## CuSbPCl (space group P3m1), -1.5% (0001) biaxial strain
PBE+D3(BJ) results
ΔE vs. the undeformed cell: 3.301 meV per atom

## ScAlN2 (space group C2/m), +3% biaxial strain in the (001) plane
DFT-PBEsol results
ΔE vs. the undeformed cell: 23.50 meV per atom
mean in-plane stress σ∥ (positive = tensile): 12.13 GPa